r²SCAN gives the (11-20) hexagonal V2IrC surface (#194) (7.1 Å thick film) a γ_surf of 3.2 J m⁻².
LDA predicts that a neutral O_i center in trigonal CdZn3S3Se (#156) (32-atom supercell, referenced to the pure elements) (remark: doubtful: it includes the strain energy of another functional's geometry) has an E_f of -0.7 eV.